Q: What does r²SCAN+D4 give for AgGa2LiTe4 (I-4)?
A: The calculated direct band gap is 1.546 eV.

Q: What does PBEsol give for Nb2S5 (C2/c)?
A: The lowest ω_opt(Γ) (< 0 if imaginary) is 25.65 cm^-1.

Task: estimate the LDA result for CuHfSn (F-43m) (at the lattice parameters of HfIrSn).
Answer: calculated VBM–CBM gap 0.00 eV

Q: What does PBEsol give for epsilon-Bi2O3 (Pccn)?
A: The static k value is 28.3.
When Bi2O3 (P21/c) is measured, the static permittivity is 18.2 (298 K, at 2 MHz).